{"formula": "La2RhAl3", "sg": "P63/mmc", "xc": "r2SCAN", "La 5d PDOS at E_F (states/eV/La atom)": 0.96, "La 4f PDOS at E_F (states/eV/La atom)": 0.11, "Rh 4d PDOS at E_F (states/eV/Rh atom)": 0.75, "Al 3p PDOS at E_F (states/eV/Al atom)": 0.26}